Simulation summary

monoclinic HfO2 [P21/c], Ag on Hf's site, charge -2, spin 1/2, about C1 symmetry, nucleus: Ag with 4 O at 2.06 to 2.23 Å, part of the defect and with the most spin
functional: HSE06
remark: transition-metal guests' couplings missed their lab check; the orbital term is left out, and may be large
isotropic ¹⁰⁷Ag hf constant: 120 MHz
b(¹⁰⁷Ag) (A∥ = a + 2b): 35.7 MHz